{"formula": "amorphous SiO2 with 4.1 OH per nm²", "case": "C atom (in C3H9O3Si; bonded to 3 H and O; one of 3 alike) of the adsorbed product of the step O-H* + SiPh(OMe)3 → O-Si(OMe)3* + C6H6, coverage 0.69 per nm²", "xc": "PBEsol ΔSCF on r²SCAN+rVV10 geometries", "remark": "its lab check passed, but had no case like this; one small patch, and a learned potential made the glass; the surface is metastable, as it has a lower form; the product may have lower forms", "core-level C 1s binding energy (from the vacuum level of the adsorbate-free surface, calibrated to one measured line) [eV]": 292.13}